DFT results

| crystal | space group | system | theory | result |
|---|---|---|---|---|
| Zn6GaAl | Cmmm | Cmmm atomic arrangement | PBEsol | density of states within about 0.4 eV of the Fermi energy 0.287 states/eV per atom; ΔE vs. P4/mmm order -1.621 meV per atom |
| Ti3Ni13 | P-6m2 | - | r2SCAN | magnetic moment per atom 0.2 μB/atom |